DFT results

| Compound | Symmetry | Case | Functional | Theoretical band-gap energy [eV] | experimental value |
|---|---|---|---|---|---|
| CaSnF₆ (calcium tin fluoride) | No. 225 | - | DFT (r2SCAN) | 6.67 | - |
| PbO₂ (lead oxide) | No. 87 | -1.5% uniaxial strain along [110] | DFT (PBEsol) | 0.44 | unstrained PbO2 (β, P42/mnm): optical gap = 1.7 eV |
| BaAg2GaS4 | I-42m | - | LDA (VWN) | 0.00 | - |
| K₂SBr₆ | No. 225 | on the lattice of K2SCl6 | HLE17 | 1.48 | - |
| ordered In₀.₄Al₀.₆P | No. 44 | on the lattice of In2Al3As5 | BLYP+D3(BJ) | 1.40 | - |
| LaFe₂Si (lanthanum iron silicide) | No. 12 | - | PBEsol+DMFT | 0.00 | - |
| Cd₄Hg₂S₃TeSe₂ | No. 8 | -1.2% biaxial strain in the (001) plane | hybrid DFT (HSE06) | 0.68 | - |
| BaGa₂Se₂Te₂ | No. 66 | - | TASK | 1.97 | - |